{"formula": "Nd2NCl2F", "sg": "Ibam", "xc": "r2SCAN meta-GGA", "size of the Cl NMR quadrupolar coupling C_Q [MHz]": 1.72, "Cl NQR frequency ν_NQR (highest line) [MHz]": 0.876, "V_zz at the F nucleus [×10²¹ V/m²]": -1.34, "η_Q(F)": 0.97}
{"formula": "Li8Zn2Ge3", "sg": "R-3c", "xc": "r2SCAN meta-GGA", "size of the Ge NMR quadrupolar coupling C_Q [MHz]": 23.5, "Ge NQR frequency ν_NQR (highest line) [MHz]": 3.80}
{"formula": "Bi2MgPtO6", "sg": "P21/c", "xc": "r2SCAN meta-GGA", "size of the Mg NMR quadrupolar coupling C_Q [MHz]": 3.24, "Mg NQR frequency ν_NQR (highest line) [MHz]": 0.870}
{"formula": "FrTlS", "sg": "Pnma", "xc": "r2SCAN+rVV10", "size of the S NMR quadrupolar coupling C_Q [MHz]": 4.27, "S NQR frequency ν_NQR (highest line) [MHz]": 2.14}
{"formula": "Ti2GaB2", "sg": "Cmmm", "xc": "r2SCAN meta-GGA", "size of the Ga NMR quadrupolar coupling C_Q [MHz]": 5.35, "Ga NQR frequency ν_NQR (highest line) [MHz]": 2.96, "V_zz at the B nucleus [×10²¹ V/m²]": 0.62, "η_Q(B)": 0.17, "size of the B NMR quadrupolar coupling C_Q [MHz]": 0.606, "B NQR frequency ν_NQR (highest line) [MHz]": 0.305}
{"formula": "BaPt2In", "sg": "P6_3/mmc", "xc": "r2SCAN meta-GGA", "size of the In NMR quadrupolar coupling C_Q [MHz]": 405, "In NQR frequency ν_NQR (highest line) [MHz]": 67.5}
{"formula": "ZrMnNiSi2", "sg": "I-4m2", "xc": "r2SCAN meta-GGA", "size of the Mn NMR quadrupolar coupling C_Q [MHz]": 19.5, "Mn NQR frequency ν_NQR (highest line) [MHz]": 5.35, "V_zz at the Ni nucleus [×10²¹ V/m²]": 1.59, "η_Q(Ni)": 0.65, "size of the Ni NMR quadrupolar coupling C_Q [MHz]": 6.22, "Ni NQR frequency ν_NQR (highest line) [MHz]": 3.32}
{"formula": "LaMg2N2", "sg": "P-3m1", "xc": "r2SCAN meta-GGA", "size of the Mg NMR quadrupolar coupling C_Q [MHz]": 4.99, "Mg NQR frequency ν_NQR (highest line) [MHz]": 1.50, "V_zz at the N nucleus [×10²¹ V/m²]": 0.31, "η_Q(N)": 0.00, "size of the N NMR quadrupolar coupling C_Q [MHz]": 0.155, "N NQR frequency ν_NQR (highest line) [MHz]": 0.116}
{"formula": "NbV5Ga2", "sg": "Pbam", "xc": "r2SCAN meta-GGA", "size of the Ga NMR quadrupolar coupling C_Q [MHz]": 8.50, "Ga NQR frequency ν_NQR (highest line) [MHz]": 4.27}
{"formula": "KNa2SbCl6", "sg": "R3", "xc": "r2SCAN+rVV10", "size of the Sb NMR quadrupolar coupling C_Q [MHz]": 36.0, "Sb NQR frequency ν_NQR (highest line) [MHz]": 10.8}
{"formula": "Rb2AuIBr6", "sg": "P2_1/c", "xc": "r2SCAN+rVV10", "size of the I NMR quadrupolar coupling C_Q [MHz]": 2754, "I NQR frequency ν_NQR (highest line) [MHz]": 826}
{"formula": "AlMoSbO6", "sg": "P-31c", "xc": "r2SCAN meta-GGA", "size of the Mo NMR quadrupolar coupling C_Q [MHz]": 7.95, "Mo NQR frequency ν_NQR (highest line) [MHz]": 2.38, "V_zz at the Sb nucleus [×10²¹ V/m²]": 3.95, "η_Q(Sb)": 0.03, "size of the Sb NMR quadrupolar coupling C_Q [MHz]": 51.9, "Sb NQR frequency ν_NQR (highest line) [MHz]": 15.6}
{"formula": "TiMnAu4", "sg": "P4/mmm", "xc": "r2SCAN meta-GGA", "size of the Mn NMR quadrupolar coupling C_Q [MHz]": 1.36, "Mn NQR frequency ν_NQR (highest line) [MHz]": 0.408}
{"formula": "LaPd5Al2", "sg": "Immm", "xc": "r2SCAN meta-GGA", "size of the Al NMR quadrupolar coupling C_Q [MHz]": 5.39, "Al NQR frequency ν_NQR (highest line) [MHz]": 1.52}
{"formula": "weberite-type Na2NiCrF7", "xc": "r2SCAN+U", "size of the Cr NMR quadrupolar coupling C_Q [MHz]": 5.62, "Cr NQR frequency ν_NQR (highest line) [MHz]": 2.86}
{"formula": "Ca2Pd4AlGe3", "sg": "P-4m2", "xc": "r2SCAN meta-GGA", "size of the Al NMR quadrupolar coupling C_Q [MHz]": 5.27, "Al NQR frequency ν_NQR (highest line) [MHz]": 1.58}
{"formula": "BaCaAg17", "sg": "R3m", "xc": "r2SCAN meta-GGA", "size of the Ca NMR quadrupolar coupling C_Q [MHz]": 0.596, "Ca NQR frequency ν_NQR (highest line) [MHz]": 0.128}
{"formula": "KLiZnO2", "sg": "C2/m", "xc": "r2SCAN meta-GGA", "size of the Li NMR quadrupolar coupling C_Q [MHz]": 0.091, "Li NQR frequency ν_NQR (highest line) [MHz]": 0.051, "V_zz at the Zn nucleus [×10²¹ V/m²]": 6.99, "η_Q(Zn)": 0.06, "size of the Zn NMR quadrupolar coupling C_Q [MHz]": 20.6, "Zn NQR frequency ν_NQR (highest line) [MHz]": 6.18}
{"formula": "In2(O2)F6", "sg": "Fmmm", "xc": "r2SCAN+rVV10", "size of the O NMR quadrupolar coupling C_Q [MHz]": 8.96, "O NQR frequency ν_NQR (highest line) [MHz]": 2.69}
{"formula": "La2GeN", "sg": "Cmcm", "xc": "r2SCAN meta-GGA", "size of the N NMR quadrupolar coupling C_Q [MHz]": 2.27, "N NQR frequency ν_NQR (highest line) [MHz]": 1.73}
{"formula": "MgAs2Te4", "sg": "R-3m", "xc": "r2SCAN+rVV10", "size of the As NMR quadrupolar coupling C_Q [MHz]": 2.34, "As NQR frequency ν_NQR (highest line) [MHz]": 1.17}
{"formula": "NH4InCl4", "sg": "I41/a", "xc": "r2SCAN+rVV10", "size of the H NMR quadrupolar coupling C_Q [MHz]": 0.211, "H NQR frequency ν_NQR (highest line) [MHz]": 0.159, "V_zz at the In nucleus [×10²¹ V/m²]": 3.68, "η_Q(In)": 0.00, "size of the In NMR quadrupolar coupling C_Q [MHz]": 68.7, "In NQR frequency ν_NQR (highest line) [MHz]": 11.4}
{"formula": "C12H16AuNS", "sg": "P-1", "xc": "r2SCAN+rVV10", "size of the S NMR quadrupolar coupling C_Q [MHz]": 30.0, "S NQR frequency ν_NQR (highest line) [MHz]": 15.8}
{"formula": "Mg2Ag3Zn2", "sg": "C2/m", "xc": "r2SCAN meta-GGA", "size of the Zn NMR quadrupolar coupling C_Q [MHz]": 2.35, "Zn NQR frequency ν_NQR (highest line) [MHz]": 0.699}
{"formula": "LaPdCuSb2", "sg": "P4/nmm", "xc": "r2SCAN meta-GGA", "size of the Cu NMR quadrupolar coupling C_Q [MHz]": 6.38, "Cu NQR frequency ν_NQR (highest line) [MHz]": 3.19}
{"formula": "Hg2SIBr", "sg": "C2/m", "xc": "r2SCAN+rVV10", "size of the I NMR quadrupolar coupling C_Q [MHz]": 795, "I NQR frequency ν_NQR (highest line) [MHz]": 228, "V_zz at the Br nucleus [×10²¹ V/m²]": 41.3, "η_Q(Br)": 0.11, "size of the Br NMR quadrupolar coupling C_Q [MHz]": 308, "Br NQR frequency ν_NQR (highest line) [MHz]": 154}
{"formula": "Mg2PdIn2", "sg": "I41/amd", "xc": "r2SCAN meta-GGA", "size of the Pd NMR quadrupolar coupling C_Q [MHz]": 32.7, "Pd NQR frequency ν_NQR (highest line) [MHz]": 9.81, "V_zz at the In nucleus [×10²¹ V/m²]": -8.45, "η_Q(In)": 0.02, "size of the In NMR quadrupolar coupling C_Q [MHz]": 158, "In NQR frequency ν_NQR (highest line) [MHz]": 26.3}
{"formula": "Rb4Bi3SbSe8", "sg": "R-3m", "xc": "r2SCAN+rVV10", "size of the Sb NMR quadrupolar coupling C_Q [MHz]": 7.90, "Sb NQR frequency ν_NQR (highest line) [MHz]": 2.37}
{"formula": "FrCeCuS3", "sg": "Cmcm", "xc": "r2SCAN+rVV10", "size of the Cu NMR quadrupolar coupling C_Q [MHz]": 2.64, "Cu NQR frequency ν_NQR (highest line) [MHz]": 1.49}
{"formula": "KLi2PbF8", "sg": "P-1", "xc": "r2SCAN meta-GGA", "size of the Li NMR quadrupolar coupling C_Q [MHz]": 0.161, "Li NQR frequency ν_NQR (highest line) [MHz]": 0.081, "V_zz at the Pb nucleus [×10²¹ V/m²]": -8.91, "η_Q(Pb)": 0.66}
{"formula": "Cs2CaH2F2", "sg": "I4/mmm", "xc": "r2SCAN meta-GGA", "size of the Ca NMR quadrupolar coupling C_Q [MHz]": 0.794, "Ca NQR frequency ν_NQR (highest line) [MHz]": 0.170, "V_zz at the H nucleus [×10²¹ V/m²]": 0.17, "η_Q(H)": 0.00, "size of the H NMR quadrupolar coupling C_Q [MHz]": 0.012, "H NQR frequency ν_NQR (highest line) [MHz]": 0.009}
{"formula": "LaPdIn", "sg": "P-62m", "xc": "r2SCAN meta-GGA", "size of the In NMR quadrupolar coupling C_Q [MHz]": 48.9, "In NQR frequency ν_NQR (highest line) [MHz]": 7.81}